LDA gives NiV2 [No. 69] (biaxially strained by +2% in the (010) plane) an electronic density of states near the Fermi level (within about 0.2 eV) of 1.037 states/eV per atom, an avg. Fermi velocity vF of 3.260 10⁵ m/s, an energy relative to the unstrained structure of 9.212 meV per atom and an average in-plane normal stress (+ tensile, − compressive) of 5.816 GPa.
HSE12+SOC predicts that GaZn2AuSr [No. 44] (same cell size and shape as SrCuZn2Ga) has a calculated VBM–CBM gap of 0.00 eV.
AM05 gives AlInB2N4 [No. 25] a V/N of 9.0 A^3/atom.
vdW-DF2 predicts that Ir7Co [No. 225] has a magnetic moment per atom of 0.30 μ_B/atom.
PBEsol predicts that NiAuO2 [No. 194] (same cell size and shape as AuRhO2) has an electronic density of states near the Fermi level (within about 0.2 eV) of 0.523 states/eV per atom, a spin polarisation near the Fermi level of 67.03 % and a maximum site-projected spin moment of 0.784 μB.
revTPSS predicts that Sc2B [No. 164] (same cell size and shape as Sc2C) has an electronic density of states near the Fermi level (within about 0.2 eV) of 1.350 states/eV per atom and an avg. Fermi velocity vF of 2.321 10⁵ m/s.
HISS predicts that GaMoNbSc [No. 99] (biaxially strained by +1% in the (110) plane) has an electronic density of states near the Fermi level (within about 0.2 eV) of 0.414 states/eV per atom, an avg. Fermi velocity vF of 4.631 10⁵ m/s, an energy relative to the unstrained structure of 0.750 meV per atom and an average in-plane normal stress (+ tensile, − compressive) of 1.174 GPa.
BEEF-vdW gives MgTaNi2 [Fm-3m] a bulk modulus B of 152 GPa.